Calculated properties

MEAM (force field) gives Co7Pd (P-6m2) (+1% biaxial strain in the (10-10) plane, other dimensions held) an E(ε) − E(0) of 3.897 meV atom⁻¹ and a mean in-plane stress (negative in compression) of 5.144 GPa.